Calculated properties

rev-vdW-DF2 gives N$_2$H$_4$ on Ir(111) a minimum bond length from adsorbed-species nitrogen to surface iridium of 2.14 Å, a d(N–H) in the adsorbate of 1.03 Å and an intramolecular N–N bond length of the adsorbed species of 1.49 Å.